Calculated properties

formula & case & theory & remark & cobalt 2p3/2 electron binding energy below the Fermi level after calibration against a single experimental peak [eV] \\
\hline
bare Co(0001) & surface Co atom (bonded to 9 Co, and to O of the adsorbate; 0.1 Å above the adsorbate-free surface's top heavy atom; one of 5 alike) beside the adsorbed product of the step MoO2Cl2 → MoOCl2* + O*, coverage 1.19 per nm² & r2SCAN ΔSCF on r2SCAN+rVV10 geometries & its lab check passed, but had no case like this; its calibration, in a metal, may not carry over; the product may have lower forms; about the mean of a spin-split line & 778.48 \\
clean Si-Co-Si trilayer-terminated CoSi2(111) & surface Co atom (bonded to 7 Si, and to Ti of the adsorbate; 0.4 Å below the adsorbate-free surface's top heavy atom) beside intact adsorbed TiCl4, areal coverage of 0.91 per square nanometer & r2SCAN ΔSCF on r2SCAN+rVV10 geometries & its lab check passed, but had no case like this; its calibration, in a metal, may not carry over; at best metastable, as a reacted form is lower & 778.78 \\